Compound	Symmetry	System	Method	Remark	Result	experimental value
ordered TaW0.5Mo0.5(010) surface	Immm, no. 71	9.2 Å thick layer	r2SCAN meta-GGA	-	vacuum work function 4.81 eV	-
ZrBr3Cl	P1, no. 1	-	HSE06@PBE	-	calculated E_g 4.14 eV	-
Cd5ZnS3Se3	P3m1, no. 156	neutral S vacancy (VS) (site 1 of 3), periodic cell with 48 atoms	PBE+D3(BJ)	-	calculated largest energy gap near the Fermi level 0.960 eV; calculated HOMO-LUMO gap 0.960 eV	-
selenium monosulfide(001) surface	P4/mmm, no. 123	11.0 Å thick layer	PW91	-	calculated E_g 0.00 eV	-
TiNbCu4(110) surface	Amm2, no. 38	7.7 Å thick layer	PET-OMAD-S (machine-learned potential)	-	surface energy 2.06 J/m²	-
MgI2O6	P3, no. 143	two-dimensional crystal, 1-layer slab	SevenNet-0 (machine-learned potential)	doubtful: it includes the strain energy of another functional's geometry	enthalpy of formation -0.90 eV atom⁻¹	-
MgTaNbO6	P-42_1m, no. 113	-	DFT (PBEsol)	-	enthalpy of formation -2.89 eV atom⁻¹	-
CuPt-ordered Ga2AsSb	R3m	neutral Sb-on-Ga antisite (next to 3 As and 1 Sb), 28-atom cell, from the pure elements	PBE+D3(BJ)	doubtful: it includes the strain energy of another functional's geometry	E_f 1.49 eV	-
GeSi4C(010) surface	Cm, no. 8	7.2 Å thick layer	DFT (PBE)	doubtful: the gap is so narrow that the bands may be crossed or inverted	calculated E_g 0.12 eV	-
MgTe3(100) surface	P-42_1m, no. 113	15.5 Å thick layer	r2SCAN meta-GGA	doubtful: the cells may differ in a second way, such as a distortion that only some of them made, so their differences needn't come from the stated change	calculated E_g 0.23 eV	-
Sn3Si5Ge8	Pmm2	Sb substituting for Si (site 3 of 4), 1 in 10	PET-OMat-S (machine-learned potential)	-	substitution energy 0.39 eV	-
SrAl2Si2(11-20) surface	P-3m1, no. 164	6.3 Å thick layer	DFT (PBE)	-	density of states N(E) averaged over approximately E_F ± 0.2 eV 0.256 states/eV per atom	-
Nb2HfO6(001) surface	P4_2/mnm, no. 136	13.4 Å thick layer	HSE06 hybrid DFT	doubtful: the cells may differ in a second way, such as a distortion that only some of them made, so their differences needn't come from the stated change	calculated E_g 0.00 eV	-
InGaAlAs3	Imm2, no. 44	-	MACE-MPA-0 (machine-learned potential)	-	Debye temperature derived from elastic moduli 268.5 K	-
schiavinatoite (BNbO4)	-	(110) surface plane, 4.4 Å thick layer	HSE06@PBE	-	EA 4.45 eV	-
FeB-type titanium monosilicide(010) surface	-	11.0 Å thick layer	DFT-LDA	-	vacuum work function 3.96 eV	-
magnesium dichloride	P4_2/mnm, no. 136	S-for-Cl substitution (SCl), 1-in-16 doping, with -1% equibiaxial strain parallel to (001)	DFT (PBE)	-	unit cell dimension a 5.954 Å; cell length c 3.774 Å; mean dopant-site bond length (CN = 3) 2.539 Å; volume change per atom 0.361 %	-
hexagonal tungsten mononitride(11-20) surface	P-6m2, no. 187	8.6 Å thick layer	DFT (PBEsol)	-	vacuum work function 4.57 eV	WN (phase not stated): work function 5 eV (capacitor top electrode material)
ordered In0.5Ga0.5Te	I222, no. 23	-	DFT (PBE)	doubtful: the cell and its end members may not have kept one structure	mixing enthalpy with respect to I4/mcm InTe and I4/mcm GaTe 7.255 meV/atom	-
rock salt NaCl	Fm-3m, no. 225	-	RPBE	-	calculated largest energy gap near the Fermi level 5.509 eV; calculated HOMO-LUMO gap 5.509 eV	band gap 8.7 eV (single crystal, direct)
CsKPdBr4	Pmmm	-	r2SCAN meta-GGA	-	average volume per atom 38.5 A^3/atom	-
ordered Ga0.75Al0.25N(010) surface	C2/m, no. 12	6.0 Å thick layer	DFT (PBE)	-	surface energy 1.78 J/m²	-
ordered Mg0.25Zn0.75SiN2	P1, no. 1	-	DFT (PBEsol)	-	conduction-band effective mass 0.34 mₑ	-
beta-Sn3N4	P63/m	-	DFT (PBE)	doubtful: the gap is so narrow that the bands may be inverted	conduction-band effective mass 0.10 mₑ	-